Computed values

| formula | symmetry | system | method | remark | result |
|---|---|---|---|---|---|
| CoAgCu3 | I4mm | +1.6% biaxial strain in the (001) plane, other dimensions held | PET-OMat-S (machine-learned potential) | - | energy relative to the unstrained cell 5.706 meV/atom; mean in-plane stress, positive in tension 4.256 GPa |
| O6Sr2VZr | P4/mmm, No. 123 | ε_biax = +4.5% in the (001) plane, all other strains zero | DFT (PBEsol) | doubtful: it includes the strain energy of another functional's geometry | energy relative to the unstrained cell 89.45 meV/atom |
| silver perrhenate | I41/a, No. 88 | biaxial ε_∥ = +2.4%, (100) plane | WC | - | energy relative to the unstrained cell 3.576 meV/atom; mean in-plane stress, positive in tension 1.556 GPa |
| ReS8TiW2 | P3m1, No. 156 | -2% [11-20] uniaxial strain | PBE+D3(BJ) | - | energy relative to the unstrained cell 4.033 meV/atom; uniaxial stress, positive in tension -3.500 GPa |
| GaIn3Se4 | P3m1, No. 156 | biaxial ε_∥ = -1%, (0001) plane | PET-OMAD-S+D3(BJ) (machine-learned potential) | - | energy relative to the unstrained cell 1.498 meV/atom; mean in-plane stress, positive in tension -0.928 GPa |
| FeNi | P-6m2, No. 187 | -2.4% [1-100] uniaxial strain | SevenNet-l3i5 (machine-learned potential) | - | energy relative to the unstrained cell 1.794 meV/atom; uniaxial stress, positive in tension -1.863 GPa |
| Pb6S5Se | C2/m, No. 12 | biaxial ε_∥ = -1.5%, (010) plane | PET-OMat-S (machine-learned potential) | - | energy relative to the unstrained cell 3.480 meV/atom; mean in-plane stress, positive in tension -1.385 GPa |
| O6SnSr2Ti | I4/m, No. 87 | biaxial ε_∥ = -4.5%, (100) plane | MACE-MPA-0 (machine-learned potential) | - | energy relative to the unstrained cell 56.95 meV/atom; mean in-plane stress, positive in tension -16.96 GPa |